crystal	space group	case	method	result	observed
GeSi2	Imm2	-	r2SCAN	lattice constant a 3.899 Å; lattice constant b 11.68 Å; lattice constant c 5.503 Å	-
ZrO2	P42/nmc	Y substituting for Zr, 1 in 8	PBEsol	lattice constant a 3.629 Å; lattice constant c 5.155 Å; mean distance from the doped site to its 4 nearest neighbours 2.265 Å; change in volume per atom 1.994 %	-
WTiSe2Te2	P-6m2	S substituting for Te, 1 in 8	rev-vdW-DF2	lattice constant a 3.484 Å; lattice constant c 13.18 Å; mean distance from the doped site to its 3 nearest neighbours 2.416 Å; change in volume per atom -1.454 %	-
Cd4SSeTe2	R3m	Br-for-Te substitution (Br_Te) (site 2 of 2), site fraction 1/8	PBE	lattice constant a 4.492 Å; lattice constant c 44.27 Å; mean distance from the doped site to its 4 nearest neighbours 2.964 Å; change in volume per atom 0.884 %	-
Mo4S5Se3	P3m1	As-for-S substitution (As_S) (site 3 of 5), 20% As doping	r2SCAN+D3(BJ)	lattice constant a 3.230 Å; lattice constant c 24.95 Å; mean distance from the doped site to its 3 nearest neighbours 2.560 Å; change in volume per atom -0.135 %	-
Sn2GeTe3	C2/m	-	r2SCAN	lattice constant a 7.629 Å; lattice constant b 4.405 Å; lattice constant c 10.83 Å; density 6.322 g/cm³; mean distance to the nearest neighbour 3.096 Å; mean distance from Ge to its 6 nearest neighbours 3.029 Å	-
CoCuSi4	R-3m	-	PBE	lattice constant a 3.883 Å; lattice constant c 18.99 Å	-
In2Al2S5O	C2	Sn-for-In substitution (Sn_In), 12.5% Sn doping	PBEsol	lattice constant a 10.74 Å; lattice constant b 6.146 Å; lattice constant c 6.413 Å; mean distance from the doped site to its 6 nearest neighbours 2.616 Å; change in volume per atom 0.695 %	-
In2Ga3AlP6	Cm	Cd-for-In substitution (Cd_In) (site 2 of 2), 25% Cd doping	PBE	lattice constant a 13.31 Å; lattice constant b 3.951 Å; lattice constant c 11.40 Å; mean distance from the doped site to its 4 nearest neighbours 2.533 Å; change in volume per atom -0.398 %	-
TaSiC2	P3m1	-	r2SCAN	lattice constant a 3.212 Å; lattice constant c 16.39 Å	-
Ge5C3	P-43m	-	PBEsol	lattice constant a 4.869 Å	-
defect stannite zinc indium selenide	-	-	PBE	lattice constant a 5.859 Å; lattice constant c 11.54 Å	a = 5.71, c = 11.449 Å (defect zincblende, MgIn2Te4 type)